First-principles data

According to DFT-PBEsol, Nb1 O3 Tl1 (Fd-3m, No. 227) has a formation energy per atom of -2.2 eV per atom.
At the DFT-r2SCAN level, Be1 Ca7 F48 Nb8 (P1, No. 1) shows a formation energy per atom of -3.6 eV per atom.
At the DFT-r2SCAN level, Cu2 Li2 Pt3 (Ibam, No. 72) shows a formation energy per atom of -0.3 eV per atom.
At the DFT-r2SCAN level, Al2 Ge2 Y1 (P-3m1, No. 164) shows a formation energy per atom of -0.5 eV per atom.